Calculated properties

The reaction WF6 → WF5* + F* at a full inhibitor layer of aniline (bound by aniline → C6H6N* + ½ H2; 2.7 per nm²), less one molecule per cell, on clean (110) surface of tungsten (cell footprint 1.48 nm², gas pressure set to 10 Pa) was studied in transition-state theory on rev-vdW-DF2//r2SCAN+rVV10 (remark: not checked against measurements; with estimated vibrations), where its Arrhenius E_a of the reaction from the adsorbed state at 400 °C equals 0.20 eV, its log10(k/s⁻¹) from the adsorbed state at 400 °C equals 11.7, its log10 of the reverse rate constant in s⁻¹ at 400 °C equals 11.0 and its log10(r_fwd / s⁻¹) per site at 400 °C, reverse reaction neglected equals 4.1.
The reaction N-H* + MoO2Cl2 → N-MoO2Cl* + HCl at a full inhibitor layer of aniline (bound by aniline + NH2* → C6H6N* + NH3; 3.8 per nm²), less one molecule per cell, on aminated m-HfO2(001) slab carrying bridge-bonded NH2 (3.8 nm⁻²) and bridge-bonded OH (3.8 nm⁻²) (cell footprint 1.06 nm², gas pressure set to 10 Pa) was studied in transition-state theory on ωB97M-V//r2SCAN+rVV10 (remark: not checked against measurements; an unconfirmed saddle; the slab has a lower form; with estimated vibrations), where its Arrhenius E_a of the reaction from the adsorbed state at 400 °C equals 0.83 eV, its log10(k/s⁻¹) from the adsorbed state at 400 °C equals 7.0, its log10 of the reverse rate constant in s⁻¹ at 400 °C equals 9.1 and its log10 of the reaction probability at 400 °C equals 0.0.
The reaction RuCp2 → Ru(C5H5)* + C5H5* (opening one of the surface's Si-O bonds; RuCp2 = bis(cyclopentadienyl)ruthenium) on dried a-SiO2 with strained, exposed Si sites and 1.4 free OH/nm² (cell footprint 1.45 nm², gas pressure set to 10 Pa) was studied in transition-state theory on rev-vdW-DF2//r2SCAN+rVV10 (remark: this method missed its lab check on sticking probabilities; an unconfirmed saddle; one patch of a glass that a learned potential made; the slab has a lower form; with estimated vibrations), where its Arrhenius E_a of the reaction from the adsorbed state at 250 °C equals 1.10 eV, its log10(k/s⁻¹) from the adsorbed state at 250 °C equals 1.6, its log10 of the reverse rate constant in s⁻¹ at 250 °C equals 10.0 and its log10(r_fwd / s⁻¹) per site at 250 °C, reverse reaction neglected equals -4.7.
Within transition-state theory on optB88-vdW//r2SCAN+rVV10, the reaction Ru(dmpd)2 → C14H21Ru* + H* (by C-H scission; Ru(dmpd)2 = bis(2,4-dimethylpentadienyl)ruthenium) at a full inhibitor layer of aniline (bound by aniline → C6H6N* + ½ H2; 5.4 per nm²), less one molecule per cell, on bare Cu(111) (1.48 nm² cell, gas at 10 Pa) (remark: not checked against measurements; with estimated vibrations) is found to have an Arrhenius E_a of the reaction from the adsorbed state at 250 °C of 3.14 eV, a log10(k/s⁻¹) from the adsorbed state at 250 °C of -15.9 and a log10 of the reaction probability at 250 °C of -28.6.
The reaction [CH3O]* + Mo(CO)6 → [CH3O]Mo(CO)5* + CO at a full inhibitor layer of trimethoxy(propyl)silane (bound by Si(nPr)(OMe)3 → SiC5H13O2* + CH3O*; 1.7 per nm²) on clean TiN(100) (cell footprint 1.78 nm², gas pressure set to 10 Pa) was studied in transition-state theory on rev-vdW-DF2//r2SCAN+rVV10 (remark: not checked against measurements; an unconfirmed saddle; with estimated vibrations), where its Arrhenius E_a of the reaction from the adsorbed state at 250 °C equals 1.25 eV, its log10(k/s⁻¹) from the adsorbed state at 250 °C equals 1.0, its log10 of the reverse rate constant in s⁻¹ at 250 °C equals 9.2 and its log10 of the reaction probability at 250 °C equals -13.9.
Within transition-state theory on r2SCAN+rVV10, the reaction NiCp2 → C10H9Ni* + H* (by C-H scission; NiCp2 = bis(cyclopentadienyl)nickel) at a full inhibitor layer of (dimethylamino)trimethylsilane (bound by SiMe3(NMe2) → SiC5H14N* + ½ H2; 1.9 per nm²), less one molecule per cell, on clean (0001) surface of ruthenium (cell footprint 1.57 nm², gas pressure set to 10 Pa) (remark: not checked against measurements; a higher saddle may lie on the way; with estimated vibrations) is found to have an Arrhenius E_a of the reaction from the adsorbed state at 250 °C of 1.24 eV, a log10 of the first-order pre-exponential factor for reaction of the adsorbed species in s⁻¹ at 250 °C of 13.1, a log10(k/s⁻¹) from the adsorbed state at 250 °C of 1.2, a log10 of the reverse rate constant in s⁻¹ at 250 °C of -2.3 and a log10 of the reaction probability at 250 °C of 0.0.
The reaction O-H* + MoCl5 → O-MoCl4* + HCl at a full inhibitor layer of (dimethylamino)dimethyl(3,3,3-trifluoropropyl)silane (bound by SiMe2(C2H4CF3)(NMe2) + H* → SiC5H10F3* + C2H7N; 1.8 per nm²) on a-Al2O3 slab with 7.2 surface OH per nm² (cell footprint 1.11 nm², gas pressure set to 10 Pa) was studied in transition-state theory on r2SCAN+rVV10 (remark: not checked against measurements; an unconfirmed saddle; one patch of a glass that a learned potential made; the slab has a lower form; with estimated vibrations), where its Arrhenius E_a of the reaction from the adsorbed state at 400 °C equals 1.17 eV, its log10 of the first-order pre-exponential factor for reaction of the adsorbed species in s⁻¹ at 400 °C equals 13.8, its log10 of the reverse rate constant in s⁻¹ at 400 °C equals 6.0 and its log10 of the reaction probability at 400 °C equals -8.3.
Within transition-state theory on rev-vdW-DF2//r2SCAN+rVV10, the reaction Ru(PhEt)(Et-chd·H)* + H2 → RuH(PhEt)* + Et-chd·H2 on β-Si3N4(0001) with 6.0 OH and 6.0 NH per nm², carrying the product of O-H* + Ru(PhEt)(Et-chd) → O-Ru(PhEt)(Et-chd·H)* (1.50 nm² cell, gas at 10 Pa) (remark: not checked against measurements; a lower path may exist; the slab has a lower form) is found to have an Arrhenius E_a of the reaction from the adsorbed state at 250 °C of 0.83 eV, a log10(k/s⁻¹) from the adsorbed state at 250 °C of 2.7 and a log10 of the reaction probability at 250 °C of -10.8.